Calculations on CsPSSe2 (space group Immm) with RS-DDH yield a calculated widest DOS gap near the Fermi level E_F of 3.130 eV and a calculated ε(lowest unoccupied) − ε(highest occupied) of 3.130 eV.
With HSE06, we obtain for a neutral vacant Ga site (Va_Ga) (site 1 of 3) in Al3Ga3InN7 (space group R3m) (42-atom cell) a calculated widest DOS gap near the Fermi level E_F of 1.050 eV, a calculated ε(lowest unoccupied) − ε(highest occupied) of 0.511 eV, a net spin magnetic moment per cell of 3 Bohr magnetons and a max. atomic spin moment m_s of 0.626 Bohr magnetons.